| Compound | Space group | System | measured | Method | Remark | Result |
|---|---|---|---|---|---|---|
| Pd3Cu2Ge | Cmmm | - | - | DFT-PBEsol | - | bulk elastic modulus 182 GPa |
| orthorhombic PdRb2F3Cl | Amm2 | lattice parameters set to K2PdF3Cl values | - | WC | - | computed band gap Eg 1.4 eV |
| trigonal RhHgTlI6 | P312 | - | - | DFT-PBEsol | - | volume per atom 38 Å³/atom |
| monoclinic V2ZnO6 | C2 | - | density 4350 kg/m³, or 4.35 g/cm³ | DFT-PBEsol | doubtful: this method may have relaxed the cell to another structure than the given one | a 9.799 Å; unit-cell edge length b 3.600 Å; unit cell dimension c 6.741 Å; ρ 3.706 g/cc; ⟨dNN⟩ 1.737 Å; angle between the a and c axes of the conventional cell 97.18 deg |
| monoclinic HgNb2Cl6 | C2/m | - | - | rVV10 | - | volume per atom 24 Å³/atom |
| trigonal SnIn2Rh2 | P-3m1 | - | - | DFT-PBEsol | - | stiffness matrix element C33 230.4 GPa; stiffness matrix element C44 53.26 GPa; Poisson's ratio (Voigt–Reuss–Hill average) 0.325; longitudinal wave speed cL in a polycrystal 4.637 km s⁻¹; isotropic aggregate VS 2.361 km s⁻¹; Debye temperature (elastic) 296.1 K |
| orthorhombic Al3AgTi2 | Cmmm | - | - | DFT-r2SCAN | - | formation energy per atom -0.4 eV per atom |
| orthorhombic V2CaO5 | Pmmn | - | - | DFT-r2SCAN | - | formation energy per atom -2.9 eV per atom |
| Cu2MoBr6 | R-3 | +2.4% biaxial strain in the (0001) plane | - | rVV10 | - | volume per atom 27 Å³/atom |
| Be2Pb3S3Se2 | R-3m | - | - | DFT-HSE06 | - | volume per atom 21 Å³/atom |
| LaCd2 | Fd-3m | - | - | optB88-vdW | - | electronic density of states near the Fermi level (within about 0.2 eV) 0.672 states/eV per atom |
| KNa2PO3S | Cm | - | - | DFT-PBEsol | without LO-TO splitting | highest-frequency Γ mode without LO–TO splitting 1028 cm-1 |
| hexagonal Zn2Sr | P6/mmm | - | - | BEEF-vdW | - | in-plane ρλ product 10.38 10⁻¹⁶ Ω m²; bulk resistivity × MFP, c direction 12.72 10⁻¹⁶ Ω m² |
| trigonal Mg2CaAs2O8 | P-3 | - | - | MACE-MPA-0 (machine-learned potential) | - | volume per atom 15 Å³/atom |
| CsRbLi2Zn2O4 | C222 | -2% uniaxial strain along [001] | - | DFT-PBEsol | - | computed band gap Eg 2.4 eV |
| hexagonal Al3ZnSr3Si2 | P-62m | - | - | PBEsol+D3(BJ) | - | volume per atom 22 Å³/atom |
| palmierite-type Ba3Nb2O8 | R-3m | -1.6% biaxial strain in the (0001) plane | - | SevenNet-l3i5 (machine-learned potential) | - | total energy per atom referenced to zero strain 2.496 meV/atom; mean in-plane stress σ∥ (positive = tensile) -1.395 GPa |
| tetragonal ordered Hg0.2Zn0.8S | I-4m2 | - | - | PET-MAD-S 1.6+D3(BJ) (machine-learned potential) | - | bulk elastic modulus 73 GPa |
| trigonal Zn2MgAs2 | P-3m1 | lattice parameters set to MgZn2P2 values | - | DFT-r2SCAN | - | minimum optical phonon frequency ω_min at the Γ point (imaginary modes negative) 87.81 cm-1 |
| PtTe2 | P-3m1 | - | density 10.16 g/cm³ (moncheite), a = 4.01, c = 5.201 Å (CdI2 type) | rVV10 | - | ρ 9.377 g/cc; ⟨dNN⟩ 2.759 Å; a 4.123 Å; unit cell dimension c 5.415 Å; average distance from the Pt site to its 6 nearest neighbors 2.759 Å |
| Be2Zn3CdSe4Te2 | P1 | - | - | DFT-r2SCAN | - | ρ 5.290 g/cc; ⟨dNN⟩ 2.373 Å; a 6.988 Å; unit-cell edge length b 7.019 Å; unit cell dimension c 7.022 Å; average distance from the Be site to its 4 nearest neighbors 2.341 Å |
| tetragonal ordered Pt4NiZn0.5Hg0.5 | I4/mmm | - | - | DFT-HSE06 | - | volume per atom 15 Å³/atom |
| tetragonal Ni2FeY3 | P4/mmm | - | - | MACE-MPA-0 (machine-learned potential) | - | minimum optical phonon frequency ω_min at the Γ point (imaginary modes negative) 57.44 cm-1 |
| monoclinic ordered Zn0.25Cd0.5Hg0.25S0.75Se0.25 | Pm | - | - | MS0 | - | volume per atom 25 Å³/atom |